{"compound": "glassy Ta0.43Hf0.32Zr0.25O2.21", "method": "r²SCAN with HSE06's shift", "remark": "a learned potential made the glass", "theoretical Tauc gap [eV]": 4.778, "refractive index at 633 nm": 2.132}
{"compound": "glassy Al0.6Si0.32Y0.08O1.66", "method": "r²SCAN with HSE06's shift", "remark": "a learned potential made the glass", "theoretical Tauc gap [eV]": 6.221, "refractive index at 633 nm": 1.642}
{"compound": "glassy Hf0.95Al0.05Ox", "method": "r²SCAN with HSE06's shift", "remark": "a learned potential made the glass", "theoretical Tauc gap [eV]": 5.546, "refractive index at 633 nm": 2.076}
{"compound": "glassy Te0.67Sb0.26Si0.07", "method": "r²SCAN with HSE06's shift", "remark": "a learned potential made the glass; this method failed a lab check: Tauc gap, between like materials", "theoretical Tauc gap [eV]": 0.788}